First-principles data

We ran one-shot HSE06 on r2SCAN+rVV10 orbitals and geometries on a slab model of the orthorhombic Pca21 ZrO2 (001) surface (free-standing, 6 cation layers) (bulk P ∥ c, 1 × [substitutional N_O on the +P face, H⁺(ads) on the −P face] per 27 Å² cell) (remark: not checked against measurements; rough, as the bare film leaves this phase) and found that its energy of reaction of NH3 with the clean slab to give surface charges and H2O, per charge pair (negative if downhill) is 2.923 eV.
We ran one-shot HSE06 on r2SCAN+rVV10 orbitals and geometries on a slab model of the orthorhombic Pca21 HfO2 (011) surface (free-standing, 8 cation layers) (ε_biaxial = +1.5%, 1 OH⁻(ads) on P+ and 1 H⁺(ads) on P− per cell of area 38 Å², polar axis ∥ [001]) (remark: not checked against measurements; the bare film is only metastable) and found that its ΔE_rxn per pair of charges added to the faces (clean-slab reference, H2O consumed, exothermic if negative) is -2.448 eV.
We ran PBEsol on r2SCAN+rVV10 geometries on a freestanding (0001)-oriented film of wurtzite ZnO (P63mc, 6 cation layers thick) (2×2 supercell, 1 Cl⁻ adsorbed on the positive surface and as many H⁺ on the negative surface per 36 Å² cell) (remark: not checked against measurements; unsure, as the film's gap is nearly or fully closed in r2SCAN+rVV10; includes the effect of the field from its faces' net charge; the bare film is only metastable) and found that its ΔE_rxn per pair of charges added to the faces (clean-slab reference, HCl consumed, exothermic if negative) is -4.208 eV.
When a slab model of the orthorhombic Pca21 Hf0.5Zr0.5O2 (011) surface (free-standing, 8 cation layers) (polar c axis, alternate Hf and Zr layers, under +1.5% biaxial strain, OH⁻/H⁺ capping, 1 of each per 39 Å² cell, OH⁻ on the positive face and H⁺ on the negative face) is calculated with one-shot HSE06 on r2SCAN+rVV10 orbitals and geometries (remark: not checked against measurements; the bare film is only metastable), the ΔE_rxn per pair of charges added to the faces (clean-slab reference, H2O consumed, exothermic if negative) is -2.935 eV.